DFT results

According to DFT (PBEsol), Cd substituting for In (Cd_In) (10-fold site) in hexagonal intermetallic Zn2In3 (P63/mmc) (1 out of 18) has a ΔE_sub of 0.13 eV.